{"formula": "(100) intermetallic Ca6AuZn5 surface", "sg": "Cmmm, no. 65", "case": "7.7 Å thick layer", "xc": "HSE06", "work function φ [eV]": 3.07}
{"formula": "(11-20) intermetallic Ba2MgAu surface", "sg": "R3m, no. 160", "case": "14.2 Å thick layer", "xc": "vdW-DF-C09", "work function φ [eV]": 1.66}
{"formula": "tin molybdenum selenide (SnMoSe4)", "sg": "Cm, no. 8", "case": "two-dimensional (2D) nanosheet, 4L", "xc": "r2SCAN", "work function φ [eV]": 5.57}
{"formula": "(10-10) intermetallic Ti3Co2Cu surface", "sg": "P-3m1, no. 164", "case": "10.9 Å thick layer", "xc": "PBEsol", "work function φ [eV]": 3.89}